Computed values

| formula | space group | system | theory | remark | calculated band gap [eV] |
|---|---|---|---|---|---|
| GaNi₂La₂ | C2/c, monoclinic | (010) surface, d_slab = 11.0 Å | hybrid DFT (HSE06) | - | 0.00 |
| Pt₄B | R3̄m, rhombohedral | (0001) surface, d_slab = 5.3 Å | vdW-DF3-opt2 | - | 0.00 |
| MgZnIn | P-6m2 | (11-20) surface, 6.9 Å film | DFT (PBEsol) | - | 0.00 |
| Mg4Au5Al | P4/mmm | (110) surface, 9.2 Å film | hybrid DFT (HSE06) | - | 0.00 |
| FeZr₂Si₂ | C2/m, monoclinic | (010) surface, d_slab = 3.9 Å | hybrid DFT (HSE06) | - | 0.00 |
| Ca2GaAl2 | C2/m | (010) surface, 6.7 Å film | DFT (r2SCAN) | - | 0.00 |
| MoCsTeO₆ | P312, trigonal | (112̄0) surface, d_slab = 5.4 Å | DFT (PBEsol) | doubtful: the cells may differ in a second way, such as a distortion that only some of them made, so their differences needn't come from the stated change | 0.00 |
| MgHgSe2 | Pna21 | - | hybrid DFT (HSE06) | - | 1.71 |
| Ag₄AuPd | C2/m, monoclinic | - | HSE12 | - | 0.00 |
| PtRh₂Sc₃ | P4/mmm, tetragonal | (101) surface, d_slab = 9.1 Å | hybrid DFT (HSE06) | - | 0.00 |
| HfSSe | - | 2D slab | hybrid DFT (HSE06) | - | 1.64 |
| Co₂TiZr₂Si₃ | Cmc2₁, orthorhombic | - | BEEF-vdW | - | 0.00 |
| Zn₂SrK₂S₄ | C2/m, monoclinic | - | HSE03 | - | 2.97 |
| Bi₂Sr₃ | P3̄m1, trigonal | - | GW (G0W0@r2SCAN) | - | 0.97 |
| PdLa₂O₂ | I4/mmm, tetragonal | (100) surface, d_slab = 3.9 Å | HISS | - | 1.55 |
| Ga₃InN₂As₂ | Cm, monoclinic | (010) surface, d_slab = 9.0 Å | HSE03 | - | 0.32 |